DFT results

Compound & Case & Method & Remark & Result \\
\hline
splitting of chemisorbed AlFI2 into adsorbed AlFI and an iodine adatom on Al-terminated NiAl(100) & - & optB88-vdW//rev-vdW-DF2 & this method puts whole depositions too far uphill & ΔrE for separately adsorbed species -0.14 eV \\
hydroxylated α-Al2O3(0001), with 15.3 bridging OH per nm² & reaction O-H* + (O)2BCl* → (O)3B* + HCl (later ligand exchange; following O-H* + BCl3 → O-BCl2* + HCl and then O-H* + O-BCl2* → (O)2BCl* + HCl; the grafted B is bonded to two O and one OH of the surface), 1.37 nm² cell & RPBE//r²SCAN+rVV10 & not checked against measurements & reaction energy with products at infinite separation -0.15 eV; reaction energy to the adsorbed products, before desorption -0.28 eV; product desorption energy 0.13 eV \\
the reaction SiH3F* → SiH2F* + H* on Si-terminated ZrSi2(021) (axes c < a < b) & - & r²SCAN+rVV10//rev-vdW-DF2 & not checked against measurements & ΔrE for separately adsorbed species -1.33 eV \\
(100) surface of LiF & ligand transfer F* + B(NMe2)3 → NMe2* + BF(NMe2)2, which hands NMe2 to a top Li atom (originally bonded to 5 F), 1.18 nm² cell & HSE06-D3(BJ)//r²SCAN+rVV10 & not checked against measurements; a surface atom is also pulled from its site & energy of reaction from the isolated reactants to the adsorbed products, without desorption 2.00 eV \\
reaction Al(CH2CHCH2)(N(CH3)2)* → Al(N(CH3)2)* + CH2CHCH2* on Al-terminated Ni2Al3(10-11) & - & r²SCAN+rVV10//rev-vdW-DF2 & this method puts whole depositions too far uphill & ΔrE for separately adsorbed species 0.15 eV \\
conversion of surface-bound RhCl(PF3)2 and Al(CH3)2 into surface-bound Al(CH3)2Cl and Rh(PF3)2 on Rh(100) & - & rev-vdW-DF2 & this method puts whole depositions too far uphill; a bond is so stretched that an adsorbate may be little more than its pieces; a ligand is bound by another atom than usual & ΔrE for separately adsorbed species -0.12 eV \\
MgSiO3 in the amorphous state & reaction Mg-O + NH3 → Mg-NH2 + H-O of one molecule with one Mg-O bond, at one 2.19 Å bond picked as typical, with the attacked Mg bonded to 6 O, and the leaving O to 1 Si and 3 Mg at angles of 90°, 90° and 99° to the bond & r²SCAN+rVV10 & this method missed its lab check on reaction energies; a learned potential made the glass; other bonds change too; the search is unsure in glasses with a metal & net reaction energy E_rxn (reference: molecule in vacuum and empty glass matrix, negative values favorable) 1.19 eV \\
F-covered Ge(001)-2×1 & reaction H(g) + F* → HF(g) (abstraction by a radical) at a surface Ge atom, 2.56 nm² cell & HSE06-D3(BJ)//r²SCAN+rVV10 & not checked against measurements & E(separated products) − E(separated reactants) -1.43 eV \\
H-covered GaN(0001) & reaction GeH4(g) + H* → GeH3* + H2(g) (exchange with a surface group; the molecule's H atom bonds to the surface group's H atom, and the rest of the molecule stays on the surface) at a surface Ga atom, H on three top atoms in four, 1.05 nm² cell & RPBE//r²SCAN+rVV10 & not checked against measurements & E(separated products) − E(separated reactants) 0.03 eV; energy of reaction from isolated reactants to adsorbed products, before any product desorbs 0.23 eV; product desorption energy -0.20 eV \\
surface reaction CH3CH2CHC_ads → CH3CHCHC_ads + H_ads on RuAl(110), Al/Ru termination & - & r²SCAN+rVV10//rev-vdW-DF2 & not checked against measurements; the slab's lower magnetic state isn't used & ΔrE for separately adsorbed species -0.40 eV \\
reaction Si2H6* → 2 SiH3* on Si-terminated NbSi2(10-12) precovered with 7.8 CH3 per nm² & 1.53 nm² cell & optB88-vdW//rev-vdW-DF2 & not checked against measurements; the surface itself rearranges; an adsorbed state may be short-lived; it may split as it lands; the layer rearranges into a higher form than its reference, and a lower one may exist; may include a further rebuilding of the surface & ΔrE for separately adsorbed species -0.17 eV \\
the reaction SiBr3CH3* → SiBr2CH3* + Br* on Si-terminated HfSi(210) (axes b < c < a) & - & RPBE//rev-vdW-DF2 & not checked against measurements & ΔrE for separately adsorbed species -1.70 eV \\
surface reaction CH3N(CH2)CH2_ads → CH2N(CH2)CH2_ads + H_ads on single-crystal Pt(111) & - & r²SCAN+rVV10//rev-vdW-DF2 & not checked against measurements & ΔrE for separately adsorbed species -0.41 eV \\
otherwise adsorbate-free AlN(10-10) & reaction Cl* + H* → HCl(g) (recombinative desorption) at two top atoms that face each other across a trough (Al-Cl and N-H), 1.23 nm² cell & RPBE//r²SCAN+rVV10 & not checked against measurements & reaction energy ΔE with the products at infinite separation 2.66 eV \\
the reaction SiBr2I2* → SiBrI2* + Br* on Mo/Si-terminated tetragonal MoSi2(110) & - & RPBE//rev-vdW-DF2 & not checked against measurements & ΔrE for separately adsorbed species -0.80 eV \\
reaction SiI2OC(CH3)(CHC(CH3)(O))* → SiIOC(CH3)(CHC(CH3)(O))* + I* on Sc/Si-terminated ScSi(010) (axes c < a < b) & - & RPBE//rev-vdW-DF2 & not checked against measurements & ΔrE for separately adsorbed species -1.25 eV \\